DFT results

According to DFT (r2SCAN), a Zn atom (neighbours O at 1.96, 1.98, 2.12 and 2.23 Å; H at 1.81 Å; nearest metal Zn at 2.68 Å; 1.81 Å from the defect) at an O vacancy with one H 4.2 Å away (charge -1; as H on metal; the missing O was bonded to 2 In and 2 Zn; the metals nearest to the vacant site are In at 1.6 Å, Zn at 2.0 Å, Zn at 2.5 Å, In at 3.1 Å and Zn at 3.3 Å) in a-In-Zn-O (cation ratio In:Zn = 1:2) (remark: not checked against measurements; a learned potential made the glass; it may ionize in a larger cell; metals trap two of the electrons, and in HSE06 such forms are almost never as stable as charge +1; without the cell's charged background, about 0.2 eV higher per unit of positive charge; with the core hole its sign may differ) has an initial-state Zn 1s binding-energy shift (relative to its element's mean in the defect-free film) of 0.12 eV and an initial-state Zn 1s binding-energy shift (relative to the same atom without the defect) of 0.35 eV.
At the DFT (r2SCAN) level, a Zn atom (bonded to 4 O; 3.36 Å from the defect) (the higher in shift of 2 such) at an O vacancy holding one H (charge +1; as H on metal; the missing O was bonded to 1 Ga and 3 Zn; nearest metals Ga at 1.7 Å, Zn at 2.2 Å, Zn at 2.3 Å, Zn at 2.6 Å and Zn at 3.4 Å) in amorphous Ga-Zn oxide (Ga:Zn = 1:2) (remark: not checked against measurements; a learned potential made the glass; without the cell's charged background, about 0.2 eV higher per unit of positive charge; with the core hole its sign may differ) shows an initial-state Zn 1s binding-energy shift (relative to its element's mean in the defect-free film) of 0.14 eV and an initial-state Zn 1s binding-energy shift (relative to the same atom without the defect) of 0.05 eV.
According to DFT (r2SCAN), a Zn atom (bonded to 4 O; 2.17 Å from the defect) at interstitial H (charge -1; as a hydroxyl; nearest metals Zn at 2.2 Å, In at 2.3 Å, In at 2.4 Å, In at 2.6 Å and Zn at 2.7 Å) in a-In-Zn-O (cation ratio In:Zn = 2:1) (remark: not checked against measurements; a learned potential made the glass; it may ionize in a larger cell; metals trap two of the electrons, and in HSE06 such forms are almost never as stable as charge +1; includes a lasting rearrangement of the glass; without the cell's charged background, about 0.2 eV higher per unit of positive charge; with the core hole its sign may differ) has an initial-state Zn 1s binding-energy shift (relative to its element's mean in the defect-free film) of 0.65 eV and an initial-state Zn 1s binding-energy shift (relative to the same atom without the defect) of 0.11 eV.
According to DFT (r2SCAN), a Zn atom (neighbours O at 1.95, 1.97 and 1.98 Å; H at 1.66 Å; nearest metal Zn at 2.92 Å; 1.66 Å from the defect) at an O vacancy with one H 2.6 Å away (charge +1; as H on metal; the missing O was bonded to 1 In and 3 Zn; the metals nearest to the vacant site are Zn at 2.4 Å, Zn at 2.6 Å, Zn at 2.7 Å, In at 2.9 Å and Zn at 3.1 Å) in a-In-Zn-O (cation ratio In:Zn = 1:5) (remark: not checked against measurements; a learned potential made the glass; includes a lasting rearrangement of the glass; without the cell's charged background, about 0.2 eV higher per unit of positive charge; with the core hole its sign may differ) has an initial-state Zn 1s binding-energy shift (relative to its element's mean in the defect-free film) of 0.81 eV and an initial-state Zn 1s binding-energy shift (relative to the same atom without the defect) of 0.60 eV.
According to DFT (r2SCAN), a Zn atom (bonded to 4 O; 2.90 Å from the defect) at an O vacancy with one H 2.5 Å away (charge -1; as H on metal; the missing O was bonded to 1 Ga and 2 Zn; the metals nearest to the vacant site are Zn at 1.3 Å, Ga at 1.7 Å, Ga at 2.8 Å, Zn at 2.9 Å and Zn at 3.4 Å) in amorphous In-Ga-Zn oxide (In:Ga:Zn = 1:3:6) (remark: not checked against measurements; a learned potential made the glass; metals trap two of the electrons, and in HSE06 such forms are almost never as stable as charge +1; without the cell's charged background, about 0.2 eV higher per unit of positive charge; with the core hole its sign may differ) has an initial-state Zn 1s binding-energy shift (relative to its element's mean in the defect-free film) of 0.16 eV and an initial-state Zn 1s binding-energy shift (relative to the same atom without the defect) of 0.22 eV.
According to DFT (r2SCAN), a Zn atom (with a share of the trapped electrons; neighbours O at 1.94, 1.99 and 2.09 Å; nearest metal Ga at 2.45 Å; 1.84 Å from the defect) at an O vacancy (charge 0; the missing O was bonded to 1 In, 1 Ga and 1 Zn; nearest metals Ga at 1.7 Å, Zn at 1.8 Å, Zn at 2.6 Å, In at 2.9 Å and Ga at 3.7 Å) in amorphous In-Ga-Zn-O (In:Ga:Zn = 2:1:2) (remark: not checked against measurements; a learned potential made the glass; with the core hole its sign may differ) has an initial-state Zn 1s binding-energy shift (relative to its element's mean in the defect-free film) of 0.38 eV and an initial-state Zn 1s binding-energy shift (relative to the same atom without the defect) of 0.31 eV.